Calculated properties

r2SCAN with spin–orbit coupling predicts that defect chalcopyrite CdIn2Te4 (I-4) has a undoped Seebeck coefficient with scattering by density of states (600 K) of -904 μV/K and a undoped Seebeck coefficient with scattering by density of states (900 K) of -603 μV/K. r²SCAN predicts that barium copper oxide (Ba2Cu2O5) (Pna21, orthorhombic) has a refractive indices for light polarised (along a) of 2.563, a refractive indices for light polarised (along b) of 1.913 and a refractive indices for light polarised (along c) of 2.276. r2SCAN+rVV10 predicts that Ba5P4 (Cmce) (remark: without LO-TO splitting) has a highest zone-center phonon of 366 cm-1. r²SCAN predicts that copper scandium zirconium sulfide (CuScZrS4) (Imma, orthorhombic) has a formation energy of -1.7 eV/atom. r²SCAN predicts that CaSO4 (P6222) (at 600 K) has a lattice thermal conductivity (a) of 1.3 W/(m K), a lattice thermal conductivity (b) of 1.3 W/(m K) and a lattice thermal conductivity (c) of 1.9 W/(m K). HSE06 with spin–orbit coupling predicts that positive charge carriers (holes) in potassium magnesium oxide (K6MgO4) (P63mc, hexagonal) has a highest power factor over relaxation time (300 K) of 5.5 ×10¹⁰ W/(m K² s), a highest power factor over relaxation time (600 K) of 7.2 ×10¹⁰ W/(m K² s) and a highest power factor over relaxation time (900 K) of 7.6 ×10¹⁰ W/(m K² s). r2SCAN with spin–orbit coupling predicts that free carriers (electrons) in TmO2H2Cl (P21/m, monoclinic) has a highest power factor over relaxation time (300 K) of 4.4 ×10¹⁰ W/(m K² s), a highest power factor over relaxation time (600 K) of 12 ×10¹⁰ W/(m K² s) and a highest power factor over relaxation time (900 K) of 22 ×10¹⁰ W/(m K² s). r²SCAN predicts that C-type Er2Si2O7 has a rms displacement at 298 K (Er, a) of 0.061 Å, a rms displacement at 298 K (Er, b) of 0.063 Å, a rms displacement at 298 K (Er, c) of 0.073 Å, a rms displacement at 298 K (Si, a) of 0.059 Å, a rms displacement at 298 K (Si, b) of 0.069 Å and a rms displacement at 298 K (Si, c) of 0.060 Å.